RbKAuBi [#40]
functional: r2SCAN+rVV10
mass density: 6.05 g/cm^3
E_hull (compound itself excluded from the hull): 6 meV atom⁻¹
atomization energy per atom: 2.50 eV/atom

Y₄RuTe [#62]
functional: r2SCAN
mass density: 6.05 g/cm^3
E_hull (compound itself excluded from the hull): 16 meV atom⁻¹
atomization energy per atom: 4.88 eV/atom
D(EF): 0.68 per eV per atom

CuInSnGeAs₄ [#82]
functional: r2SCAN
mass density: 5.59 g/cm^3
E_hull (compound itself excluded from the hull): -1 meV atom⁻¹

K₆PbMgSc₄S₁₂ [#10]
functional: HSE06
mass density: 3.04 g/cm^3
E_hull (compound itself excluded from the hull): 53 meV atom⁻¹

Mg₂CrAu [#12]
functional: r2SCAN
mass density: 6.96 g/cm^3
E_hull (compound itself excluded from the hull): 73 meV atom⁻¹
atomization energy per atom: 2.89 eV/atom
D(EF): 0.32 per eV per atom

NiFe2O4 [I212121]
functional: r2SCAN+U
mass density: 5.29 g/cm^3
measured: NiFe2O4 (spinel, Fd-3m): density = 5.38 g/cm³ (298 K)

BaTh₂P₂Se₂ [#82]
functional: r2SCAN+rVV10
mass density: 7.48 g/cm^3
E_hull (compound itself excluded from the hull): 162 meV atom⁻¹
atomization energy per atom: 5.72 eV/atom

defect chalcopyrite zinc gallium sulfide
functional: r2SCAN
mass density: 3.77 g/cm^3
E_hull (compound itself excluded from the hull): -30 meV atom⁻¹
atomization energy per atom: 3.60 eV/atom
measured: density = 3.8 g/cm³ (thiogallate)

Pa2TcGa [Fm-3m]
functional: r2SCAN
mass density: 12.53 g/cm^3
E_hull (compound itself excluded from the hull): 322 meV atom⁻¹
atomization energy per atom: 5.52 eV/atom
D(EF): 1.47 per eV per atom

CuIn3Si2 [P63/mmc]
functional: r2SCAN
mass density: 5.49 g/cm^3
E_hull (compound itself excluded from the hull): 228 meV atom⁻¹
atomization energy per atom: 3.22 eV/atom
D(EF): 0.41 per eV per atom

Ti₄Mn₃Fe [#229]
functional: r2SCAN
mass density: 6.19 g/cm^3
E_hull (compound itself excluded from the hull): 11 meV atom⁻¹
atomization energy per atom: 4.28 eV/atom
D(EF): 0.88 per eV per atom

ZnInSbTe [#166]
functional: r2SCAN+rVV10
mass density: 5.60 g/cm^3
E_hull (compound itself excluded from the hull): 158 meV atom⁻¹
atomization energy per atom: 2.62 eV/atom
D(EF): 0.21 per eV per atom

InSn₃Sb [#166]
functional: r2SCAN+rVV10
mass density: 5.64 g/cm^3
E_hull (compound itself excluded from the hull): 26 meV atom⁻¹
atomization energy per atom: 3.22 eV/atom
D(EF): 0.01 per eV per atom

LiPb₄MnTa₅S₁₁ [#160]
functional: r2SCAN+rVV10
mass density: 7.99 g/cm^3
E_hull (compound itself excluded from the hull): 22 meV atom⁻¹
atomization energy per atom: 5.32 eV/atom
D(EF): 0.23 per eV per atom

MnFe₂O₄ (manganous ferrite) [#148]
functional: r2SCAN+U
mass density: 3.86 g/cm^3
E_hull (compound itself excluded from the hull): 83 meV atom⁻¹
measured: MnFe2O4 (spinel, Fd-3m): density = 5 g/cm³ (293 K)

In₂Cr₂O₇ [#12]
functional: r2SCAN+U
mass density: 5.14 g/cm^3
E_hull (compound itself excluded from the hull): 84 meV atom⁻¹

CuFeO₂ (copper(I) ferrite) [#141]
functional: r2SCAN+U
mass density: 6.16 g/cm^3
E_hull (compound itself excluded from the hull): 172 meV atom⁻¹
measured: CuFeO2 (delafossite, R-3m): density = 5.41 g/cm³ (natural mineral)

YPtCrO₅ [#31]
functional: r2SCAN+U
mass density: 7.84 g/cm^3
E_hull (compound itself excluded from the hull): 61 meV atom⁻¹

Nd₂Tb₄O₈(O₂) [#14]
functional: r2SCAN+rVV10
mass density: 7.54 g/cm^3
E_hull (compound itself excluded from the hull): 36 meV atom⁻¹

NbCoB [#62]
functional: r2SCAN
mass density: 8.30 g/cm^3
E_hull (compound itself excluded from the hull): 47 meV atom⁻¹
atomization energy per atom: 6.30 eV/atom
D(EF): 0.67 per eV per atom

K₈Ag₂MoS₈ [#5]
functional: r2SCAN
mass density: 2.39 g/cm^3
E_hull (compound itself excluded from the hull): 37 meV atom⁻¹
atomization energy per atom: 3.25 eV/atom

IrSbTe₄ [#1]
functional: r2SCAN+rVV10
mass density: 8.08 g/cm^3
E_hull (compound itself excluded from the hull): 67 meV atom⁻¹
atomization energy per atom: 3.58 eV/atom
D(EF): 0.12 per eV per atom

SmBe₂ScS₅ [#20]
functional: r2SCAN+rVV10
mass density: 3.44 g/cm^3
E_hull (compound itself excluded from the hull): 172 meV atom⁻¹

K₂CoO₃ [#67]
functional: r2SCAN
mass density: 2.83 g/cm^3
E_hull (compound itself excluded from the hull): 35 meV atom⁻¹
atomization energy per atom: 3.96 eV/atom